Simulation summary

formula & symmetry & system & functional & remark & ⁶⁹Ga quadrupole coupling constant [MHz] & integrated spin magnetization in the atom's Voronoi volume [electrons] \\
\hline
α-gallium mononitride & - & ($\mathrm{Mg_{Ga}}$ + $\mathrm{Cd_{Ga}}$) complex, charge 0, spin 1, about Cs symmetry, nucleus: Ga with 4 N at 1.90 to 1.95 Å, 3.98 Å from the atom with the most spin, mean of 2 alike & DD-PBE0 on HSE06 geometries & - & 15.5 & -0.004 \\
alpha-Al2O3 & R-3c & Ga on Al's site next to Si on Al's site, charge 0, spin 1/2, about C3 symmetry, nucleus: Ga with 3 O at 1.96 Å, part of the defect and with the most spin & DD-PBE0 on HSE06 geometries & this charge is never the stable one & 34.2 & 0.453 \\
β-gallium sesquioxide & - & ($\mathrm{Ti_{Ga}}$ + $\mathrm{Li_{Ga}}$) complex, charge +2, spin 3/2, on the Ga site with 4 O at a mean 1.84 Å and the Ga site with 6 O at a mean 2.00 Å, about Cs symmetry, nucleus: Ga with 4 O at 1.82 to 1.89 Å, 3.54 Å from the atom with the most spin, mean of 2 alike & DD-PBE0 on HSE06 geometries & the ground state is unsure & 24.6 & -0.006 \\
rutile titanium(IV) oxide & - & ($\mathrm{Ga_{Ti}}$ + $\mathrm{Al_{Ti}}$) complex, charge -1, spin 1/2, about C1 symmetry, nucleus: Ga with 6 O at 1.94 to 2.06 Å, part of the defect, 2.06 Å from the atom with the most spin & r2SCAN on HSE06 geometries & this charge is never the stable one & -8.97 & -0.007 \\